When tetragonal Hf2Co2Cu in #127 is calculated with PET-OMat-S (machine-learned potential), the C44 is 63.95 GPa, the Poisson's ratio (Voigt–Reuss–Hill average) is 0.366, the polycrystalline longitudinal sound velocity is 4.190 km/s, the transverse sound velocity vt of the polycrystalline aggregate is 1.927 km/s and the θD^el is 260.9 K.
We ran SevenNet-0 (machine-learned potential) on Pd2Fe3Ni2 in R3m and found that its C44 is 25.68 GPa, its Poisson's ratio (Voigt–Reuss–Hill average) is 0.353, its polycrystalline longitudinal sound velocity is 4.302 km/s, its transverse sound velocity vt of the polycrystalline aggregate is 2.049 km/s and its θD^el is 294.1 K.
When Sc5Sb4Te in I4/m is calculated with PET-OMat-S (machine-learned potential), the C44 is 21.27 GPa, the Poisson's ratio (Voigt–Reuss–Hill average) is 0.280, the polycrystalline longitudinal sound velocity is 4.474 km/s, the transverse sound velocity vt of the polycrystalline aggregate is 2.474 km/s and the θD^el is 278.7 K.
We ran EAM (force field) on tetragonal Co4Pt4Ni in #139 and found that its C44 is 88.72 GPa, its Poisson's ratio (Voigt–Reuss–Hill average) is 0.376, its polycrystalline longitudinal sound velocity is 4.374 km/s, its transverse sound velocity vt of the polycrystalline aggregate is 1.952 km/s and its θD^el is 281.8 K.
We ran MACE-MPA-0 (machine-learned potential) on trigonal ZrNb2SiC4 in #156 and found that its C44 is 37.00 GPa, its Poisson's ratio (Voigt–Reuss–Hill average) is 0.385, its polycrystalline longitudinal sound velocity is 6.316 km/s, its transverse sound velocity vt of the polycrystalline aggregate is 2.735 km/s and its θD^el is 384.1 K.
We ran GFN1-xTB (tight binding) on Nb8Mn in I4/mmm and found that its C44 is 51.92 GPa, its Poisson's ratio (Voigt–Reuss–Hill average) is 0.323, its polycrystalline longitudinal sound velocity is 4.263 km/s, its transverse sound velocity vt of the polycrystalline aggregate is 2.180 km/s and its θD^el is 277.0 K.
We ran EAM (force field) on rhombohedral Ni5Cu3 in #166 and found that its C44 is 68.76 GPa, its Poisson's ratio (Voigt–Reuss–Hill average) is 0.288, its polycrystalline longitudinal sound velocity is 5.446 km/s, its transverse sound velocity vt of the polycrystalline aggregate is 2.970 km/s and its θD^el is 440.6 K.
When tetragonal Sr4Rh2Au2CN in #139 is calculated with MACE-MPA-0 (machine-learned potential), the C44 is 13.34 GPa, the Poisson's ratio (Voigt–Reuss–Hill average) is 0.300, the polycrystalline longitudinal sound velocity is 3.505 km/s, the transverse sound velocity vt of the polycrystalline aggregate is 1.874 km/s and the θD^el is 218.8 K.
We ran PET-OMAD-S (machine-learned potential) on tetragonal Rb2CdSnTe4 in #121 and found that its C44 is 8.03 GPa, its Poisson's ratio (Voigt–Reuss–Hill average) is 0.238, its polycrystalline longitudinal sound velocity is 2.297 km/s, its transverse sound velocity vt of the polycrystalline aggregate is 1.346 km/s and its θD^el is 135.6 K.
We ran MACE-MPA-0+D3(BJ) (machine-learned potential) on tetragonal CClN in #107 and found that its C44 is 4.13 GPa and its Poisson's ratio (Voigt–Reuss–Hill average) is 0.327.
When rhombohedral NaScTe2 in #166 (on the lattice of NaLuTe2) is calculated with MACE-MPA-0 (machine-learned potential), the C44 is 12.19 GPa, the Poisson's ratio (Voigt–Reuss–Hill average) is 0.220, the polycrystalline longitudinal sound velocity is 3.232 km/s, the transverse sound velocity vt of the polycrystalline aggregate is 1.937 km/s and the θD^el is 202.8 K.
When Ta2Ni2AlIn in P-4m2 is calculated with LDA, the C44 is 81.67 GPa, the Poisson's ratio (Voigt–Reuss–Hill average) is 0.284, the polycrystalline longitudinal sound velocity is 5.269 km/s, the transverse sound velocity vt of the polycrystalline aggregate is 2.893 km/s and the θD^el is 381.3 K.
When tetragonal Co4Fe3Ni in #115 is calculated with MEAM (force field), the C44 is 110.4 GPa and the Poisson's ratio (Voigt–Reuss–Hill average) is 0.345.
When RbInS2 in R-3m is calculated with PET-OMat-S (machine-learned potential), the C44 is 21.10 GPa, the Poisson's ratio (Voigt–Reuss–Hill average) is 0.296, the polycrystalline longitudinal sound velocity is 4.050 km/s, the transverse sound velocity vt of the polycrystalline aggregate is 2.181 km/s and the θD^el is 244.3 K.
We ran BEEF-vdW on CsCl-type LaIn in #221 and found that its C44 is 38.28 GPa, its Poisson's ratio (Voigt–Reuss–Hill average) is 0.300, its polycrystalline longitudinal sound velocity is 3.355 km/s, its transverse sound velocity vt of the polycrystalline aggregate is 1.792 km/s and its θD^el is 188.6 K.
We ran HISS on tetragonal BaCdO2 in #123 and found that its C44 is 50.82 GPa, its Poisson's ratio (Voigt–Reuss–Hill average) is 0.293, its polycrystalline longitudinal sound velocity is 4.938 km/s, its transverse sound velocity vt of the polycrystalline aggregate is 2.673 km/s and its θD^el is 344.6 K.
We ran PET-OMat-S (machine-learned potential) on tetragonal Ta4Ru5Al in #123 and found that its C44 is 75.55 GPa, its Poisson's ratio (Voigt–Reuss–Hill average) is 0.357, its polycrystalline longitudinal sound velocity is 4.966 km/s, its transverse sound velocity vt of the polycrystalline aggregate is 2.341 km/s and its θD^el is 314.6 K.
When tetragonal Rh8Li3ZnGe4 in #139 is calculated with MACE-MPA-0 (machine-learned potential), the C44 is 63.84 GPa, the Poisson's ratio (Voigt–Reuss–Hill average) is 0.294, the polycrystalline longitudinal sound velocity is 4.910 km/s, the transverse sound velocity vt of the polycrystalline aggregate is 2.652 km/s and the θD^el is 371.3 K.
When rhombohedral Hg2SeTe in #160 is calculated with Stillinger-Weber (force field), the C44 is 14.58 GPa, the Poisson's ratio (Voigt–Reuss–Hill average) is 0.345, the polycrystalline longitudinal sound velocity is 2.877 km/s, the transverse sound velocity vt of the polycrystalline aggregate is 1.400 km/s and the θD^el is 149.3 K.
We ran r²SCAN on cubic CoCuAs in #216 and found that its C44 is 45.46 GPa, its Poisson's ratio (Voigt–Reuss–Hill average) is 0.402, its polycrystalline longitudinal sound velocity is 4.930 km/s, its transverse sound velocity vt of the polycrystalline aggregate is 1.999 km/s and its θD^el is 281.2 K.
When trigonal In5GaP3Sb3 in #156 is calculated with SevenNet-0 (machine-learned potential), the C44 is 10.38 GPa, the Poisson's ratio (Voigt–Reuss–Hill average) is 0.352, the HV (empirical estimate) is 1.997 GPa, the polycrystalline longitudinal sound velocity is 3.389 km/s, the transverse sound velocity vt of the polycrystalline aggregate is 1.620 km/s and the θD^el is 174.1 K.
We ran PBEsol on cubic Sr2ZrRuO6 in #225 and found that its C44 is 63.86 GPa, its maximum local spin moment is 1.176 Bohr magnetons, its Poisson's ratio (Voigt–Reuss–Hill average) is 0.290, its polycrystalline longitudinal sound velocity is 7.081 km/s, its transverse sound velocity vt of the polycrystalline aggregate is 3.851 km/s and its θD^el is 545.4 K.
When tetragonal Mn3FeCo2 in #123 is calculated with MEAM (force field), the C44 is 94.52 GPa, the Poisson's ratio (Voigt–Reuss–Hill average) is 0.378, the polycrystalline longitudinal sound velocity is 5.332 km/s, the transverse sound velocity vt of the polycrystalline aggregate is 2.366 km/s and the θD^el is 351.4 K.
We ran PET-OMat-S (machine-learned potential) on trigonal MgZn3Se4 in #156 and found that its C44 is 19.65 GPa, its Poisson's ratio (Voigt–Reuss–Hill average) is 0.304, its polycrystalline longitudinal sound velocity is 4.283 km/s, its transverse sound velocity vt of the polycrystalline aggregate is 2.271 km/s and its θD^el is 260.3 K.